Calculations on a B atom occupying a Ga lattice site next to a Mn atom occupying a Ga lattice site (BGa–MnGa) in wurtzite gallium nitride (P6_3mc) (charge +2, spin 1, about Cs symmetry, nucleus: Ga with 4 N at 1.93 to 2.03 Å, 3.19 Å from the atom with the most spin, mean of 2 alike) with HSE06 yield a ⁶⁹Ga quadrupole coupling constant of 22.0 MHz, a nuclear quadrupole coupling asymmetry η of 0.26, a spin density integrated over the atom's Voronoi cell of 0.008 electrons, a s-orbital spin population in the atom's PAW sphere of 0.003 electrons and an atomic p spin population ρ_p (PAW sphere) of 0.006 electrons. Calculations on an Al atom occupying a Ga lattice site next to a Zn atom occupying a Ga lattice site (AlGa–ZnGa) in monoclinic gallium oxide (charge 0, spin 1/2, on the Ga site with 4 O at a mean 1.84 Å and the Ga site with 6 O at a mean 2.00 Å, about C1 symmetry, nucleus: Ga with 4 O at 1.81 to 1.91 Å, 1.91 Å from the atom with the most spin) with PBEsol on HSE06 geometries yield a ⁶⁹Ga quadrupole coupling constant of 22.3 MHz and a spin density integrated over the atom's Voronoi cell of -0.004 electrons.